DFT results

| Formula | Case | Functional | avg. polar displacement of anions vs. ideal fluorite lattice sites [angstrom] |
|---|---|---|---|
| ZrO₂:La (Pca2₁, 6.25% cation-site substitution, 1.56% of O sites vacant for charge balance) | (001) film at +2% biaxial strain, one quasi-random Zr30La2O63 cell | r²SCAN+rVV10 | 0.247 |